Computed values

Calculations on Sr5GdMg6O11N [P-1] with r2SCAN meta-GGA yield a density of 4.88 g/cm³, an energy above competing phases of 128 meV/atom and a cohesive energy of 5.22 eV/atom.

Calculations on PbY2ThTe6 [C2/m] with r2SCAN+rVV10 yield a calculated band gap of 1.6 eV.

Calculations on TlAgF2 [R-3m] with r2SCAN meta-GGA yield a volume of 17 Å³/atom.

Calculations on Rb6OSeF2 [R-3] with r2SCAN meta-GGA yield a net moment of 0.0 μB/atom.